Computed values

Cd2ZnS3 (P3m1); MACE-MPA-0 (machine-learned potential); formation energy: -0.7 eV/atom
AuBO2 (P3m1); SevenNet-0 (machine-learned potential); formation energy: -1.0 eV/atom
BaPbTi2O6 (P4/mmm); DFT (r2SCAN); formation energy: -3.0 eV/atom
Hg5PbSe6 (P3m1); MACE-MPA-0 (machine-learned potential); formation energy: -0.2 eV/atom
Sn2SSe (Amm2); rev-vdW-DF2; formation energy: -0.5 eV/atom
Pt5Y (P6/mmm); DFT-PBEsol; formation energy: -0.7 eV/atom
CdNi2Tb2 (P4/mbm); DFT-PBE; formation energy: -0.4 eV/atom
Fe2PrSi4Tm (Immm); DFT-PBE; formation energy: -0.6 eV/atom
CaZrNP (R3m); DFT-PBE; formation energy: -1.3 eV/atom
Cs3ScBr6 (Fm-3m); MS2 (remark: doubtful: it includes the strain energy of another functional's geometry); formation energy: -2.0 eV/atom
CFe2Ti (Fm-3m); MACE-MPA-0 (machine-learned potential); formation energy: 0.4 eV/atom
Al3As4Ga2P (R3m); PET-OMat-S (machine-learned potential); formation energy: -0.4 eV/atom